Computed values

* N_i in an Mo(110)/a-Al₂O₃/Mo(110) stack, 1.3 Å from the electrode's outer plane at interface 1, 8.9×10¹³ per cm²: r²SCAN (remark: one site in one model) electrons donated by the defect to the electrode (Bader) -1.02, length of the shortest bond formed by the N atom, with Al 1.93 Å, nitrogen Bader charge -1.96 e
* amorphous InGaZnO4 (cooled at 270 K/ps), Zn atom (bonded to 4 O; 3.20 Å from the defect) at an O vacancy holding one H (charge +1; as H on metal; the missing O was bonded to 1 In and 2 Ga; nearest metals Ga at 1.8 Å, Ga at 2.0 Å, In at 2.5 Å, In at 3.2 Å and Zn at 3.2 Å): r²SCAN (remark: not checked against measurements; a learned potential made the glass; includes a lasting rearrangement of the glass; without the cell's charged background, about 0.2 eV higher per unit of positive charge; with the core hole its sign may differ) initial-state Zn 1s binding energy relative to the average for zinc in the defect-free film 0.70 eV, Zn 1s binding energy shift in the initial-state approximation, relative to the same atom without the defect 0.97 eV
* diamond cubic silicon, Feᵢ center, net spin 3 μB at charge +1 and 2 μB at charge 0: r²SCAN (remark: this level is far from its measurements; such values missed their lab check) E(q = +1, Req of q = 0) − E(q = +1, Req of q = +1) 0.08 eV, Huang–Rhys S of the final charge state +1 after a vertical transition at the geometry of charge state 0 3.3, effective vibrational quantum ħΩ at charge +1 along the generalized coordinate Q between charge states +1 and 0 24 meV, E(q = 0, Req of q = +1) − E(q = 0, Req of q = 0) 0.08 eV, Huang–Rhys S of the final charge state 0 after a vertical transition at the geometry of charge state +1 3.3, effective vibrational quantum ħΩ at charge 0 along the generalized coordinate Q between charge states +1 and 0 25 meV
* a-SiO₂ with a surface OH coverage of 4.1 per nm², reaction [C4H9O3P]H* + Ru(EtCp)(dmpd) → [C4H9O3P]Ru(EtCp)* + Hdmpd (Ru(EtCp)(dmpd) = (2,4-dimethylpentadienyl)(ethylcyclopentadienyl)ruthenium) at a full inhibitor layer of butylphosphonic acid (bound by BuPO3H2 + OH* → PC4H10O3* + H2O; 3.4 per nm²), less one molecule per cell,, 1.45 nm² cell: HSE06-D3(BJ)//r2SCAN+rVV10 (remark: not checked against measurements; from a constrained structure, not a true saddle; one patch of a glass that a learned potential made; the slab has a lower form) apparent activation energy relative to the separated reactants 0.20 eV, barrier height measured from the adsorbed state 1.19 eV
* gaseous AsCl3, name: arsenic trichloride: ωB97X-D3(BJ) Hirshfeld partial charge on arsenic 0.36 e, q_Hirshfeld per Cl atom -0.12 e
* gas-phase dissociative ionization e⁻ + Hf(vinyl)4 → Hf(vinyl)3⁺ + C2H3 + 2 e⁻: r2SCAN-D4//ωB97X-D3(BJ) (remark: not checked against measurements) thermochemical threshold at 0 K 9.14 eV
* SiBrI₃/MoSi₂(101̄1) (hexagonal phase, Si termination): optB88-vdW//rev-vdW-DF2 (remark: the same calculation in rev-vdW-DF2 missed its lab check) adsorbate binding energy (negative = attractive) -0.86 eV, formation energy w.r.t. HBr(g) + SiH₄(g) + HI(g) + H₂(g) -3.68 eV
* a-Al₂O₃/a-InGaZnO₄ stack, O vacancy (charge 0; 0.4 Å into the amorphous Al2O3 from the interface; nearest its centre are Al at 1.6 Å, In at 2.0 Å and O at 2.2 Å) in a stack: PBEsol on HSE06 geometries (remark: atoms' shifts narrowly missed their lab check; one small model of the interface; includes a wider rearrangement of the stack) defect-induced O 1s BE shift in the initial-state approximation (one atom, 2.6 Å from the defect center) -0.49 eV, defect-induced O 1s BE shift in the initial-state approximation (one atom, 2.7 Å from the defect center) 0.20 eV, initial-state O 1s core-electron binding energy shift (ΔCEBE) induced by the defect on one atom lying 2.9 Å from its centre, the lower in value of 2 classes at that radius 0.10 eV, defect-induced chemical shift of the oxygen 1s binding energy (initial state, one atom, higher-valued of 2 environments at 2.9 Å from the defect centre) 0.16 eV, defect-induced O 1s BE shift in the initial-state approximation (one atom, 3.0 Å from the defect center) -0.07 eV, initial-state O 1s core-electron binding energy shift (ΔCEBE) induced by the defect on one atom lying 3.1 Å from its centre, the lower in value of 2 classes at that radius -0.33 eV
* isolated Cr⁰–Rh⁰ atom pair, lowest electronic state found, relative to the separate atoms: scalar-relativistic Hartree-Fock (remark: not checked against measurements) pair potential V(r) at r = 2 Å 2.348 eV
* aqueous Si-O scission with HCl as the etching species (Si(OSiH₃)F₂-OSiH₃ cluster for SiO₂), 3 further explicit waters, etchant at 1 mol/L, its parts already together, a second alternative to the lowest path found, associative path: ωB97M-V/C-PCM//B3LYP-D4 (remark: this method missed its lab check) Δ‡G at 25 °C (greatest increase from the reactants or any preceding local minimum) 99.1 kJ mol⁻¹
* C2 adsorbed on the Al/Sc-terminated (111) surface of Al₃Sc precovered with Al at 13.8 nm⁻², 1.16 nm² cell: RPBE//rev-vdW-DF2 (remark: the same calculation in rev-vdW-DF2 missed its lab check on clean surfaces) formation energy relative to CH₄(g) and H₂(g) 4.57 eV
* B_Ni substitutional defect in the first atomic layer of the Ni-terminated δ-Ni₂Si(100) surface, axes b < a < c: rev-vdW-DF2 (remark: this method missed its lab check on pure metals; the clean slab may be magnetic) substitution energy ΔE_sub (B source: BH₃ gas minus 3/2 H₂, Ni sink: bulk ferromagnetic Ni) -0.28 eV
* the reaction Ru(Cp)* → Ru(cyclo[CCHCHCHCH])* + H* on Ru(0001): RPBE//rev-vdW-DF2 (remark: this method puts whole depositions too far uphill) energy change of the surface reaction, each species adsorbed on its own 0.57 eV
* bare CoSi2(111), ending in a Si-Co-Si trilayer, C atom (bonded to 3 F and C) of intact adsorbed CF3COOH, coverage 0.91 per nm²: r2SCAN on r2SCAN+rVV10 geometries (remark: at best metastable, as a reacted form is lower) ground-state partial charge on C from Bader analysis 1.88 e, Bader charge on core-ionised C, counting the hole's positive charge 0.86 e, adsorbate's uptake of Bader electrons in response to core ionisation (overstates the charge transfer) 0.45
* gaseous Mo(CO)3(PMe3), name: tricarbonyl(trimethylphosphine)molybdenum: ωB97M-V//ωB97X-D3(BJ) Mo 5s component of the MO hosting the attached electron after geometry relaxation of the anion 22 %, C 2p component of the MO hosting the attached electron after geometry relaxation of the anion 21 %, Mo 4d component of the MO hosting the attached electron after geometry relaxation of the anion 20 %, C 2s component of the MO hosting the attached electron after geometry relaxation of the anion 7 %, O 2p component of the MO hosting the attached electron after geometry relaxation of the anion 6 %, P 3p component of the MO hosting the attached electron after geometry relaxation of the anion 6 %
* baddeleyite-type hafnium oxide, Ruᵢ center, charge -1, spin 1/2, about C1 symmetry, nucleus: Hf with 7 O at 2.04 to 2.24 Å, 4.48 Å from the atom with the most spin: HSE06 (remark: hardly checked against measurements for such a metal; this charge is never the stable one; the isotropic part lacks core polarization) ¹⁷⁷Hf Fermi contact hyperfine interaction 21.8 MHz, dipolar ¹⁷⁷Hf hyperfine coupling constant T (A∥ = a_iso + 2T) 1.79 MHz
* cubic indium oxide, Hᵢ-Zn_In, charge 0, on the In site with 6 O at 2.13 to 2.23 Å, atom: In with 6 O at 2.12 to 2.50 Å, 3.4 Å from the defect: r²SCAN ground-state q_Bader(In) 1.94 e, defect-induced change in the Bader charge on indium 0.00 e
* scission of surface-bound Ti(C₆H₆)(NH₂) into surface-bound Ti(NH₂) and C₆H₆ on the N/Ti termination of TiN(100): harmonic transition-state theory on optB88-vdW//rev-vdW-DF2 (remark: the same calculation in rev-vdW-DF2 missed its lab check on barriers) lg(k_fwd/s⁻¹) at 200 °C -4.2, lg(k_fwd/s⁻¹) at 300 °C -1.0, lg(k_fwd/s⁻¹) at 400 °C 1.2, common logarithm of the rate constant of the back reaction in s⁻¹ per site, at 300 °C and unit coverages 11.8
* amorphous Ga2O3, Ga atom (with a share of the trapped electrons; neighbours O at 1.83, 1.89 and 1.97 Å; nearest metal Ga at 2.45 Å; 1.73 Å from the defect) at an O vacancy (charge 0; the missing O was bonded to 3 Ga; nearest metals Ga at 1.3 Å, Ga at 1.7 Å, Ga at 3.0 Å, Ga at 3.2 Å and Ga at 3.3 Å): HSE06 on r2SCAN geometries (remark: such values missed their lab check; a learned potential made the glass; includes a lasting rearrangement of the glass) ⁷¹Ga quadrupole coupling C_Q (eQV_zz/h) -35.1 MHz, EFG asymmetry parameter η 0.24
* gaseous VOCl3, name: trichlorooxovanadium: ωB97M-V//ωB97X-D3(BJ) proportion of Cl 3p character in the vertically ionised molecular orbital 100 %, r_rms of the orbital vacated on vertical ionisation 2.3 Å
* Si₃₆F₈O₆₈ model of FSG (SiOF) containing 7 atom % F, reaction Si-O + HF → Si-F + H-O of one molecule with one Si-O bond, at one 1.62 Å bond picked for a low transition state, with the attacked Si bonded to 1 F and 3 O, and the leaving O to 2 Si at an angle of 122° to the bond: transition-state theory on r2SCAN+rVV10 (remark: not checked against measurements; the glass is a bond-switching model; the attacked bond doesn't fully break; no tunnelling or back reaction) log10 of the frequency factor in s⁻¹ at 25 °C, zero-point term included 13.5, base-10 logarithm of the unimolecular rate constant in s⁻¹ for reaction of the pre-reactive complex at 400 °C 5.2, lg r at 400 °C (reaction frequency r per bond in s⁻¹, gas uptake equilibrated at 1 bar) 1.2, log10 of the frequency factor in s⁻¹ at 400 °C, zero-point term included 12.7, base-10 logarithm of the unimolecular rate constant in s⁻¹ for reaction of the pre-reactive complex at 900 °C 8.1, lg r at 900 °C (reaction frequency r per bond in s⁻¹, gas uptake equilibrated at 1 bar) 3.1
* defect complex of an oxygen vacancy and an added hydrogen atom near the a-HfO₂/a-In₂O₃ heterointerface, 2.4 Å into the amorphous In2O3 from interface 1: HSE06 (remark: one site in one model; the passivant doesn't stay bonded at the defect) spin-only total magnetic moment of the supercell, charge state +3 0.00 μB, H–O bond length, the shortest bond of the H atom, in charge state +3 0.967 Å, net atomic charge on the H atom from IAO population analysis, charge state +3 0.39 e
* alpha-alumina [R3̄c, #167], interstitial potassium diffusion, path: the lowest for long-range travel within one plane, charge +1: HSE06 (remark: not checked against measurements) diffusion energy barrier 2.77 eV
* pristine W(110), C atom (bonded to O and 2 C, and to W of the surface) of intact adsorbed acetylacetone (enol), coverage 0.88 per nm²: r2SCAN ΔSCF on r2SCAN+rVV10 geometries (remark: not checked against measurements) core-level C 1s binding-energy shift (relative to C bonded to O and 2 C in gaseous Hacac, 1.25, 1.43 and 1.50 Å from its heavy neighbours, after adding the adsorbate-free surface's work function) -1.96 eV, initial-state part of the C 1s shift (relative to C bonded to O and 2 C in gaseous Hacac, 1.25, 1.43 and 1.50 Å from its heavy neighbours, after adding the adsorbate-free surface's work function) 1.33 eV, final-state (screening) part of the C 1s shift (relative to C bonded to O and 2 C in gaseous Hacac, 1.25, 1.43 and 1.50 Å from its heavy neighbours, after adding the adsorbate-free surface's work function) -3.29 eV
* Si nitride Si-N scission by HF (Si(NH₂)(OH)₂-NHSiH₃ cluster, aqueous phase), 3 further explicit waters, etchant at 1 mol/L, associative path: PBE0-D3(BJ)/SMD//B3LYP-D4 (remark: this method missed its lab check; probably overstates the barrier, as another protonated group would leave first; ωB97M-V's Si-N barriers are far below those from measured etch rates) Δ‡G at 25 °C (greatest increase from the reactants or any preceding local minimum) 52.2 kJ mol⁻¹, common logarithm of the transition-state theory (TST) rate per bond per second in 1 molar etchant at 25 °C 3.6
* amorphous ternary oxide containing indium and zinc in a mole ratio of 1 to 2, O atom (neighbours In at 2.07 Å (which has 5 O), In at 2.16 Å (6 O), In at 2.19 Å (5 O), In at 2.24 Å (5 O); 2.63 Å from the defect) at interstitial H (charge -1; as H on metal; nearest metals In at 1.9 Å, In at 1.9 Å, In at 3.1 Å, Zn at 3.1 Å and Zn at 3.2 Å): r2SCAN ΔSCF (remark: not checked against measurements; a learned potential made the glass; usually not the lowest form at this charge; without the cell's charged background, about 0.2 eV higher per unit of positive charge) ΔBE(O 1s) relative to the O mean in the defect-free film -0.03 eV
* Br adsorbed on clean Al(111), coverage 1.2 nm⁻², reaction 1/2 Br2(g) → Br(surface), 0.83 nm² cell: rev-vdW-DF2//r2SCAN+rVV10 (remark: r2SCAN+rVV10 missed its lab check) mean differential reaction energy over the range from zero to this coverage -1.81 eV
* the aqueous cleavage of the Si-Ge bond of SiH2(OH)-Ge(SiH3)3 (a cluster model of SiGe) by HF2⁻, 3 further explicit waters, etchant at 1 mol/L, associative path: r2SCAN-D4/SMD//B3LYP-D4 (remark: this method missed its lab check) ΔG of the reactant complex vs. separated reactants (25 °C) 12.1 kJ mol⁻¹, free energy of intermediate 1 (adduct) at 25 °C with respect to the separated reactants 28.1 kJ mol⁻¹, Gibbs free energy of the second intermediate (bond cleaved, new group on the central atom) relative to the separated reactants at 25 °C -5.3 kJ mol⁻¹, ΔG‡ for H transfer via TS3 measured from the separated reactants at 25 °C 2.1 kJ mol⁻¹, ΔG(separated reactants → product complex) at 25 °C -71.6 kJ mol⁻¹
* wurtzite-structure (B4) CoO(0001) with 5.7 bridging OH per nm², standing in for the native oxide of cobalt, reaction [C6H5N]H* + MoCl5 → [C6H5N]MoCl4* + HCl at a full inhibitor layer of aniline (bound by aniline + OH* → C6H6N* + H2O; 3.6 per nm²), 1.40 nm² cell: rev-vdW-DF2//r2SCAN+rVV10 (remark: not checked against measurements; the separated products may be too high; this method nearly closes the oxide's gap) reaction energy from the separated reactants to the separated products -0.29 eV
* Al-for-Si substitution at an undercoordinated Si site (three Si–N back bonds, one dangling bond) near the interface in SiO₂-capped Si₃N₄, 2.0 Å into the amorphous Si3N4 from interface 1: TASK (remark: one site in one model; a metastable level in HSE06; the glass itself may hold the carrier; a nearby site is lower; a lower state of another sort isn't counted; the same calculation in HSE06 missed its lab check) E(-1/-2) − EV, with EV of amorphous Si₃N₄ 3.96 eV, E(-2/-3) − EV, with EV of amorphous Si₃N₄ 3.77 eV
* Ta(NH)Br₅* → Ta(NH)Br₄* + Br* on the N-terminated ε-TaN(101̄1) surface: r2SCAN+rVV10//rev-vdW-DF2 (remark: this method puts whole depositions too far uphill) energy change of the surface reaction, each species adsorbed on its own -3.06 eV
* pristine Cu(100), ordered monolayer of the amine C8H19N (R-NH2 → RNH2*, R = octyl), 4.51 molecules per nm², 2 per cell: r2SCAN+rVV10 on rev-vdW-DF2 geometries (remark: not checked against measurements; not every molecule is bonded to the surface) reaction energy per molecule relative to the uncoated surface and gas-phase molecules (negative = favorable) -1.34 eV